{"formula": "V8Sn intermetallic", "case": "(101)-oriented slab, ≈12-Å-thick layer, film plane {310} in the underlying cubic frame, outermost Sn exchanged for Ge", "xc": "GGA-PBEsol", "average nearest-neighbor distance [angstrom]": 2.437, "height difference Δz between the highest and lowest atoms [angstrom]": 9.965, "minimum distance d_min from a substitution site to any atom in the rest of the slab [angstrom]": 2.588}
{"formula": "trigonal In2PSb", "sg": "P-3m1, #164", "xc": "GGA-PBEsol", "mean density of states in a window of roughly ±0.4 eV centred on E_F [states/eV per atom]": 0.456}
{"formula": "rhombohedral calcium palladium silicide (Ca2Pd6Si)", "sg": "R-3m, #166", "xc": "r²SCAN", "E_form [eV per atom]": -0.78}
{"formula": "Au5InGe", "sg": "P4/mmm", "case": "Si substituting for In, 1 in 4", "xc": "r²SCAN", "substitution energy E_sub [eV]": 1.21}
{"formula": "hexagonal TaNi6Zn intermetallic", "sg": "P-6m2, #187", "case": "neutral vacant nickel site (Va_Ni) (site 1 of 2), relative to the pure elements, supercell of 24 atoms", "xc": "vdW-DF-cx", "remark": "doubtful: it includes the strain energy of another functional's geometry", "formation enthalpy [eV]": 1.72}
{"formula": "Nb2CrFe3", "sg": "P63/mmc", "case": "(10-10) surface, 4.2 Å film", "xc": "r²SCAN", "remark": "doubtful", "calculated band-gap energy [eV]": 0.00}
{"formula": "monoclinic calcium lanthanum iron oxide (CaLa3Fe4O12)", "sg": "Pm, #6", "case": "neutral vacant oxygen site (Va_O) (site 2 of 8), supercell of 40 atoms", "xc": "PBEsol+DMFT", "largest long-lived d-shell local moment in the paramagnetic state [μ_B]": 4.613, "maximum equal-time d-shell moment [μ_B]": 4.650}
{"formula": "triclinic Zn4Cd2SeTe5", "sg": "P1, #1", "case": "B-on-Zn substitution (site 1 of 4), 1 in 8", "xc": "r²SCAN", "lattice parameter along the a axis [angstrom]": 4.368, "unit-cell edge length b [angstrom]": 7.561, "cell parameter along the c axis [angstrom]": 11.33, "average distance from the impurity site to the 4 nearest atoms [angstrom]": 2.323, "atomic volume change ΔΩ/Ω_0 [%]": -2.421}
{"formula": "defect wurtzite HC2N3", "case": "(110) surface plane, 3.9 Å thick", "xc": "HSE12s", "ionization potential (IP) [eV]": 7.35}
{"formula": "ScInF4", "sg": "P-1", "xc": "DFT-LDA", "calculated max. energy gap near E_F [eV]": 3.028, "calculated electronic gap between occupied and empty levels [eV]": 3.028}
{"formula": "hexagonal zirconium titanium arsenide (ZrTiAs2)", "sg": "P6_3mc, #186", "case": "(11-20) surface plane, 9.2 Å thick", "xc": "GAM", "mean density of states in a window of roughly ±0.2 eV centred on E_F [states/eV per atom]": 0.683}
{"formula": "NbCoGe", "sg": "F-43m", "xc": "r2SCAN+rVV10", "remark": "doubtful: it includes the strain energy of another functional's geometry", "E_form [eV per atom]": -0.53}